Computed values

a vacuum-separated ZrO2 (010) slab containing 5 cation planes and constructed from the antipolar orthorhombic structure (space group Pbca) (indexed on a 10.1 × 5.3 × 5.1 Å cell, bare) was studied in one-shot HSE06 on r2SCAN+rVV10 orbitals and geometries (remark: this method missed its lab check; the k-mesh can miss a band edge), where its ionisation energy from the bulk band edge (mean of both faces) equals 9.68 eV.

Within one-shot HSE06 on r2SCAN+rVV10 orbitals and geometries, a slab model of the monoclinic HfO2 (001) surface (P21/c, free-standing, 6 cation layers) (with 1 × (O replaced by 2 F) on each face per 26 Å² cell) (remark: not checked against measurements; the k-mesh can miss a band edge) is found to have an ionisation energy I (mean of top and bottom faces) of 8.31 eV, a χ (mean of both faces) of 2.58 eV and a calculated bandgap energy (counting any surface states) of 5.72 eV.